r2SCAN meta-GGA gives a neutral O vacancy (2-fold site) in MnHfAs2O8 in I-4m2 (36-atom cell) (remark: not the ground state) a total spin magnetic moment of the cell of 15 Bohr magnetons and a maximum local spin moment of 4.431 Bohr magnetons.
r2SCAN meta-GGA gives a Zn-on-In substitution (ZnIn) in InNbO4 in No. 30 (1 in every 4 substituted) a total spin magnetic moment of the cell of 1 Bohr magnetons and a maximum local spin moment of 0.168 Bohr magnetons.
DFT-LDA predicts that a neutral vacant Ga site (VGa) in Mg2Ga2S5 in No. 164 (supercell size: 36 atoms) (remark: doubtful: the run may have ended in a false, metastable or unconverged electronic or spin state) has a total spin magnetic moment of the cell of 1.001 Bohr magnetons and a maximum local spin moment of 0.293 Bohr magnetons.
HLE17 gives K substituting for Sr in SrO2 in Cmcm (1 in 12) a total spin magnetic moment of the cell of 1.007 Bohr magnetons and a maximum local spin moment of 0.220 Bohr magnetons.
revTPSS predicts that an O-on-H substitution (OH) (site 1 of 2) in CsMgH3 in No. 166 (with 3.7% oxygen) has a total spin magnetic moment of the cell of 0.997 Bohr magnetons and a maximum local spin moment of 0.328 Bohr magnetons.
GGA-PBEsol gives a Ga-on-Ni substitution (GaNi) (site 2 of 2) in NiWO4 in No. 12 (1 in every 4 substituted) a total spin magnetic moment of the cell of 5 Bohr magnetons and a maximum local spin moment of 1.417 Bohr magnetons.
vdW-DF-cx gives a neutral vacant La site (VLa) (site 2 of 2) in NaLa2TaO6 in No. 146 (supercell size: 30 atoms) a total spin magnetic moment of the cell of 0.964 Bohr magnetons and a maximum local spin moment of 0.302 Bohr magnetons.
r2SCAN meta-GGA gives Sn substituting for Bi (site 3 of 3) in BiTeO4 in C2 (1 in 4) a total spin magnetic moment of the cell of 0.998 Bohr magnetons and a maximum local spin moment of 0.207 Bohr magnetons.
r2SCAN meta-GGA gives an Y-on-Ru substitution (YRu) in SrRu2O6 in No. 162 (with 16.7% yttrium) a total spin magnetic moment of the cell of 1.002 Bohr magnetons and a maximum local spin moment of 1.785 Bohr magnetons.
DFT-LDA gives a Sr-on-Rb substitution (SrRb) (6-fold site) in Rb3RhH6 in No. 225 (1 in every 12 substituted) (remark: doubtful) a total spin magnetic moment of the cell of 0.000 Bohr magnetons and a maximum local spin moment of 0.000 Bohr magnetons.
r2SCAN+D3(BJ) predicts that a neutral vacant Ba site (VBa) in Ba2CuWO6 in No. 139 (supercell size: 30 atoms) (remark: doubtful: the moment doesn't fit the electron count, so bands are partly filled on this k-mesh) has a total spin magnetic moment of the cell of 4.68 Bohr magnetons and a maximum local spin moment of 0.918 Bohr magnetons.
GGA-PBEsol predicts that P substituting for O (site 4 of 4) in CsBiNb2O7 in Pmc21 (1 in 28) has a total spin magnetic moment of the cell of 1 Bohr magnetons and a maximum local spin moment of 0.363 Bohr magnetons.
PBEsol+U gives a Cr-on-Bi substitution (CrBi) (site 1 of 2) in BiTaO4 in No. 2 (1 in every 4 substituted) a total spin magnetic moment of the cell of 3 Bohr magnetons.
HSE03 gives a H-on-O substitution (HO) (next to 2 Mo and 2 Ni) in Ni2Mo3O8 in No. 186 (1 in every 16 substituted) (remark: doubtful) a total spin magnetic moment of the cell of 7 Bohr magnetons.
r2SCAN meta-GGA predicts that a neutral vacant H site (VH) in NaAlH4 in No. 88 (supercell size: 60 atoms) has a total spin magnetic moment of the cell of 1 Bohr magnetons and a maximum local spin moment of 0.057 Bohr magnetons.
WC predicts that a N-on-O substitution (NO) (site 3 of 3) in K2LiBO3 in No. 1 (1 in every 18 substituted) has a total spin magnetic moment of the cell of 1 Bohr magnetons and a maximum local spin moment of 0.734 Bohr magnetons.
vdW-DF2 gives Fe substituting for Ge (4-fold site) in Ge3N4 in I41/amd (1 in 12) a total spin magnetic moment of the cell of 4.001 Bohr magnetons and a maximum local spin moment of 3.128 Bohr magnetons.
OFR2 gives a neutral Mg vacancy (site 2 of 2) in Mg3MoN4 in C2/m (48-atom cell) (remark: doubtful: the moment doesn't fit the electron count, so bands are partly filled on this k-mesh) a total spin magnetic moment of the cell of 1.778 Bohr magnetons and a maximum local spin moment of 0.256 Bohr magnetons.
optPBE-vdW predicts that a Nb-on-vanadium substitution (Nb_V) in Rb2VAs2 in No. 72 (1 in every 6 substituted) has a total spin magnetic moment of the cell of 6 Bohr magnetons and a maximum local spin moment of 1.389 Bohr magnetons.
r2SCAN meta-GGA predicts that a Zn-on-Si substitution (ZnSi) in thortveitite-type In2Si2O7 (1 in every 8 substituted) has a total spin magnetic moment of the cell of 2 Bohr magnetons and a maximum local spin moment of 0.494 Bohr magnetons.
mBJ gives Fe substituting for W in WO3 in P4/nmm (25% Fe) a total spin magnetic moment of the cell of 4 Bohr magnetons and a maximum local spin moment of 1.177 Bohr magnetons.
r2SCAN meta-GGA predicts that an O-on-F substitution (O_F) (site 3 of 3) in VB2F8 in No. 12 (with 12.5% oxygen) has a total spin magnetic moment of the cell of 2 Bohr magnetons and a maximum local spin moment of 1.923 Bohr magnetons.
HSE06 hybrid DFT predicts that neutral antisite Pt on the Fe sublattice (PtFe) in FePt2Ni5 in No. 65 (supercell size: 32 atoms) has a total spin magnetic moment of the cell of 32.3 Bohr magnetons and a maximum local spin moment of 3.600 Bohr magnetons.
N12 gives a neutral vacant P site (VP) (site 1 of 2) in ordered GaP0.5As0.5 in No. 26 (supercell size: 32 atoms) (remark: doubtful) a total spin magnetic moment of the cell of 0.151 Bohr magnetons and a maximum local spin moment of 0.018 Bohr magnetons.
r2SCAN+D3(BJ) predicts that a neutral vacant H site (VH) (site 2 of 2) in Sc2H2ClBr3 in No. 156 (supercell size: 32 atoms) has a total spin magnetic moment of the cell of 1 Bohr magnetons and a maximum local spin moment of 0.150 Bohr magnetons.
GGA-PBEsol predicts that a Cd-on-Ga substitution (CdGa) (site 2 of 2) in Ga3BP4 in No. 115 (1 in every 12 substituted) (remark: doubtful) has a total spin magnetic moment of the cell of 0.254 Bohr magnetons and a maximum local spin moment of 0.029 Bohr magnetons.
r2SCAN meta-GGA gives an Au-on-Ni substitution (AuNi) (next to 3 Fe and 9 Ni) in FeCo3Ni8 in No. 162 (1 in every 24 substituted) (remark: doubtful) a total spin magnetic moment of the cell of 41.67 Bohr magnetons.
r2SCAN+rVV10 gives Te substituting for I (site 2 of 3) in Zr2I5Cl in Amm2 (5% Te) (remark: doubtful) a total spin magnetic moment of the cell of 0.000 Bohr magnetons and a maximum local spin moment of 0.000 Bohr magnetons.
optB88-vdW predicts that a neutral Al vacancy (next to 4 P) in Al3B2P3As2 in R3m (70-atom cell) (remark: doubtful: the moment doesn't fit the electron count, so bands are partly filled on this k-mesh) has a total spin magnetic moment of the cell of 0.501 Bohr magnetons and a maximum local spin moment of 0.052 Bohr magnetons.
TASK predicts that a neutral vacant Pb site (VPb) (next to 6 Te) in Pb4CdSTe4 in No. 12 (supercell size: 30 atoms) (remark: doubtful: the moment doesn't fit the electron count, so bands are partly filled on this k-mesh) has a total spin magnetic moment of the cell of 1.523 Bohr magnetons and a maximum local spin moment of 0.081 Bohr magnetons.
MS-PBEl gives a neutral Sc vacancy (11-fold site) in Sc4N2Se3 in C2/m (27-atom cell) (remark: doubtful: the moment doesn't fit the electron count, so bands are partly filled on this k-mesh) a total spin magnetic moment of the cell of 1.366 Bohr magnetons and a maximum local spin moment of 0.505 Bohr magnetons.
optB88-vdW gives a neutral Zr vacancy in ZrCrB in P4/nmm (24-atom cell) (remark: doubtful) a total spin magnetic moment of the cell of 0.004 Bohr magnetons.